Crystal & Symmetry & Case & Theory & Remark & Result \\
\hline
HfB$_2$ & P6/mmm & N bound to the B vacancy, N coordinated by 2 B, vacancy formation energy included, N from NH$_3$ releasing H$_2$, removed B referenced to elemental B & r2SCAN+rVV10 on rescaled r2SCAN geometries & not checked against measurements & solution energy without ZPE correction 4.66 eV; zero-point-corrected dissolution energy (zero-point term from r²SCAN) 4.21 eV \\
amorphous-phase MgAl$_2$O$_4$ & - & one He atom, most stable site in a single supercell, center 2.67 Å from the nearest unperturbed host atom, shortest guest–host distance d(He–O) = 2.69 Å & r2SCAN on r2SCAN+rVV10 geometries & not checked against measurements; a learned potential made the glass & energy of solution from the gas phase (negative if energetically favourable) 0.09 eV \\
an extra Sc atom in organosilicate glass (SiCOH) with one methyl group to three Si & - & charge 0, mean over cells' lowest sites & DD-PBE0 on r2SCAN geometries & not checked against measurements; the glass is a bond-switching model & solution energy referenced to the isolated Sc atom -2.00 eV \\
Os & P6$_3$/mmc & Y$_{\mathrm{Os}}$ defect & optB86b-vdW on r2SCAN geometries & not checked against measurements & solution energy of Y relative to bulk Y 1.83 eV \\